| compound | space group | functional | remark | E_form [eV atom⁻¹] |
|---|---|---|---|---|
| MgAl2Te4 | #166 | PET-MAD-S 1.6+D3(BJ) (machine-learned potential) | - | -0.67 |
| Ga3AlP2Bi2 | #156 | PET-MAD-S 1.6 (machine-learned potential) | - | -0.17 |
| Sr4Sb3AsH4 | #8 | hybrid DFT (HSE06) | - | -0.67 |
| Rh2In2Sn | #164 | RPA@r²SCAN | - | -0.47 |
| BeZn4S3Te2 | R3m | r²SCAN+D3(BJ) | - | -0.72 |
| SrCa2AuN | #123 | DFT (r2SCAN) | - | -0.78 |
| TiNbCN | Pmm2 | hybrid DFT (HSE06) | doubtful: it includes the strain energy of another functional's geometry | -0.74 |
| CuRh2Pt | #139 | DFT (r2SCAN) | - | -0.02 |
| KYPo2 | P63/mmc | DFT (r2SCAN) | - | -1.40 |
| BaSrSi | #216 | PET-MAD-S 1.6+D3(BJ) (machine-learned potential) | - | -0.45 |
| PtCu2Al | #123 | rVV10+SOC | doubtful: it includes the strain energy of another functional's geometry | -0.41 |
| Co3PtN | #221 | hybrid DFT (HSE06) | - | -0.14 |
| VNO | #14 | DFT (r2SCAN) | doubtful: it includes the strain energy of another functional's geometry | -1.48 |
| La6N4SeS | C2/m | r²SCAN+SOC | doubtful: it includes the strain energy of another functional's geometry | -1.82 |
| Y2VCu3 | #166 | PET-OMat-S (machine-learned potential) | - | -0.01 |
| SrCu2Te2 | P-3m1 | DFT (LDA) | - | -0.65 |